{"compound": "ordered NbW0.5Mo0.5Se4", "space_group": "Pmm2", "system": "uniaxial [001] strain of -1.5%", "method": "GFN1-xTB (tight binding)", "theoretical bandgap [eV]": 0.00}
{"compound": "ordered GaTe0.5S0.5", "space_group": "Ima2", "method": "PET-OMat-S (machine-learned potential)", "mean atomic volume [Å³ per atom]": 26.8}
{"compound": "VSe", "space_group": "P63/mmc", "method": "DFT (PBE)", "remark": "not the ground state", "unscreened plasma frequency along c [eV]": 4.818, "direction-averaged resistivity scaling figure of merit (ρ_0λ) [10⁻¹⁶ Ω m²]": 17.29, "bulk resistivity × MFP, basal plane [10⁻¹⁶ Ω m²]": 38.27, "c-axis resistivity–mean free path product [10⁻¹⁶ Ω m²]": 8.247}
{"compound": "ordered Zn0.5Hg0.5Se0.5Te0.5", "space_group": "Pmm2", "system": "(001) in-plane biaxial strain of +4.5%, no out-of-plane cell relaxation", "method": "PET-MAD-S 1.6+D3(BJ) (machine-learned potential)", "strain energy [meV atom⁻¹]": 34.13, "average in-plane stress (σ_xx + σ_yy)/2 (tensile > 0) [GPa]": 3.909}
{"compound": "Sn2Si4C3Ge3", "space_group": "P3m1", "method": "PET-OMAD-S (machine-learned potential)", "lowest ω_opt(Γ) (< 0 if imaginary) [cm⁻¹]": 46.83}
{"compound": "TiSn2Si3O12", "space_group": "P2", "system": "+1% biaxial strain parallel to (100)", "method": "PET-MAD-S 1.6 (machine-learned potential)", "mean atomic volume [Å³ per atom]": 15.5}
{"compound": "ordered In0.5Ga0.5S", "space_group": "R3m", "method": "PBE+D4", "hole effective mass (harmonic mean over directions) [m_0]": 0.288}
{"compound": "ordered In0.4Ga0.6P", "space_group": "C2", "method": "PET-MAD-S 1.6+D3(BJ) (machine-learned potential)", "ΔH_f [eV atom⁻¹]": -0.44}